Calculated properties

As measured, HgCl (I4/mmm) has a band gap of 3.5 eV. PBE0@PBE gives HgCl (I4/mmm) a calculated bandgap of 3.96 eV.
HSE06 hybrid DFT predicts that cubic Rb3PBr6 (#225) (at a pressure of 1 GPa) has a calculated bandgap of 3.30 eV.